a shorted capacitor of polar (Pca21) ZrO2 (001) between Ti-ended TiN(111) electrodes, 8 cation planes thick, rock-salt TiN strained to fit the film, abrupt single-domain model, polarization counted from cubic fluorite, with 1/2 F added for each outermost cation at its top interface, polarized away from the top interface / RPBE on r2SCAN+rVV10 geometries (remark: not checked against measurements; includes any change in the interface's reconstruction) / energy change from the stoichiometric interface (relative to F2 at 0 K, uncorrected) -3.93 eV per F added